Q: What does MACE-MPA-0 (machine-learned potential) give for MgY2Rh2 (Immm) (at 1.5 GPa)?
A: The mean atomic volume is 20.9 A^3/atom.